First-principles data

## hydroxylated α-cristobalite SiO2(101) (4.9 OH/nm², single silanols), etch step (*CH2)(*O)2SiF + H2O(g) → (*CH2)(*O)SiF(OH) + *OH (H2O breaking the Si-O back bond; CH2 in place of one of the site's O neighbours), supercell cross-section 1.63 nm²
r²SCAN+rVV10 results
remark: not checked against measurements
reactant adsorption energy (negative if bound): -0.67 eV
energy of reaction (infinitely separated reactants to product): -0.10 eV
E(product) − E(separated reactants) at the best site found: -0.18 eV

## VOCl3 + BH3 → VH(BH2O)Cl3 (addition, gas phase)
ωB97M-V on a saddle from the learned potential OrbMol-v2 results
remark: not checked against measurements; DFT didn't confirm this saddle
electronic energy of the transition structure in step 1 of the 2-step singlet mechanism referenced to the isolated reactants: -14.5 kJ/mol

## vitreous Ta2O5, reaction Ta-O + NH3 → Ta-NH2 + H-O of one molecule with one Ta-O bond, product of attack at the Ta of one TaO6 unit, on a typical 2.07 Å bond whose leaving O was shared by 3 Ta at 106° and 106° to it
r²SCAN+rVV10 results
remark: a learned potential made the glass; other bonds change too; the attacked bond doesn't fully break
distance between the attacked Ta and the leaving O: 2.25 Å
distance between the attacked Ta and the N of the molecule: 2.18 Å
separation between the incoming molecule's N and the transferred H: 3.63 Å
interatomic distance between the departing O and the migrating H: 0.98 Å

## cubic indium sesquioxide, Fe_{In}, 1×10²⁰ uncharged defects per cm³ on S6 indium positions, spin state with 2S = 5
HSE06 (partly with r²SCAN force constants) + T-matrix and Boltzmann transport results
remark: the same calculation in r2SCAN missed its lab check; leaves out scattering by the defect's spin or reorientation
avg. phonon-defect scattering rate (ΔIFC only, f = 0.5 THz): 0.0012 ns⁻¹
avg. phonon-defect scattering rate (ΔIFC only, f = 1 THz): 0.020 ns⁻¹
avg. phonon-defect scattering rate (ΔIFC only, f = 1.5 THz): 0.11 ns⁻¹
avg. phonon-defect scattering rate (ΔIFC only, f = 2 THz): 0.44 ns⁻¹
avg. phonon-defect scattering rate (ΔIFC only, f = 3 THz): 6.6 ns⁻¹
avg. phonon-defect scattering rate (ΔIFC only, f = 4 THz): 23 ns⁻¹

## gas-phase dissociation AsMe2(NHMe)⁺ → AsMe2 + NHMe⁺ (rearranged)
ωB97M-V//ωB97X-D3(BJ) results
remark: not checked against measurements
reaction energy for dissociation at 0 K: 1.03 eV

## 8-layer stack of H-MoTe2 in AbA BcB CaC AbA BcB CaC AbA BcB stacking, anion positions in capital letters, lowest atomic plane first
DFT (LDA) results
remark: not checked against measurements
interlayer gap d between layers 1 and 2 from the bottom, measured between facing atomic planes: 3.332 Å
interlayer gap d between layers 2 and 3 from the bottom, measured between facing atomic planes: 3.336 Å
interlayer gap d between layers 3 and 4 from the bottom, measured between facing atomic planes: 3.335 Å
interlayer gap d between layers 4 and 5 from the bottom, measured between facing atomic planes: 3.335 Å
interlayer gap d between layers 5 and 6 from the bottom, measured between facing atomic planes: 3.335 Å
interlayer gap d between layers 6 and 7 from the bottom, measured between facing atomic planes: 3.336 Å

## Ta((CH3)3CN)(NH) adsorbed on N-terminated ε-TaN(10-11)
rev-vdW-DF2 results
d(Ta_ads–N_surf), shortest: 2.09 Å
shortest bond between an Ta atom of the adsorbate and an Ta atom of the surface: 2.79 Å
d(N_ads–Ta_surf), shortest: 2.04 Å
largest C-C bond length inside the adsorbate: 1.54 Å
longest tantalum-nitrogen bond length in the adsorbate: 2.04 Å
internal C-N bond length of the adsorbate: 1.48 Å

## OH-terminated amorphous Al2O3 (7.2 OH nm⁻²), reaction RuCp2 → Ru(C5H5)* + C5H5* (RuCp2 = bis(cyclopentadienyl)ruthenium), lateral cell area 1.11 nm², under 10 Pa of gas
transition-state theory on HSE06-D3(BJ)//r²SCAN+rVV10 results
remark: r2SCAN+rVV10 missed its lab check on sticking probabilities; a higher saddle may lie on the way; one patch of a glass that a learned potential made; the saddle covers only part of the step; the saddle may be that of another motion; the slab has a lower form; with estimated vibrations
log10(k/s⁻¹) from the adsorbed state at 250 °C: -20.9

## Mo(110) (clean surface), full inhibitor layer of (diethylamino)trimethylsilane (bound by SiMe3(NEt2) → C4H10N* + SiC3H9*), 1.54 nm² supercell, coverage of 1.3 molecules/nm²
r²SCAN+rVV10 results
remark: this method missed its lab check on layers' densities and losses
layer-averaged reaction energy per molecule: -2.64 eV
reaction energy of putting back the most weakly held molecule: -2.54 eV

## TaN(001)/monoclinic HfO2(001)/TaN(001), Ta atom (bonded to 5 N at 2.06 to 2.55 Å and 1 Hf at 3.30 Å; in the electrode's outer plane) in a stack
r²SCAN ΔSCF results
remark: atoms' shifts narrowly missed their lab check; one small model of the interface; the stack has a lower, rebuilt form
Ta 4f BE shift vs. TaF5(g) (solid from E_F, gas from E_vac): -11.81 eV
relative Ta 4f binding energy (mean line inside the electrode set to zero): 0.14 eV

## amorphous ZrO2 between TiN(001) electrodes, Zr atom (bonded to 5 O at 1.98 to 2.29 Å and 1 N at 2.26 Å; 2.3 Å into the amorphous ZrO2 from the electrode's outer plane) in a stack
PBEsol ΔSCF on r²SCAN geometries results
remark: atoms' shifts narrowly missed their lab check; one small model of the interface; the stack has a lower, rebuilt form; a final state screened by an electron from the metal, up to 1 eV under the poorly screened one; the oxide's binding energies are probably too high
Zr 3d BE shift vs. ZrF4(g) (solid from E_F, gas from E_vac): -9.39 eV

## gaseous TaOCl2, name: dichlorooxotantalum
ωB97X-D3(BJ) results
zero-point energy: 0.138 eV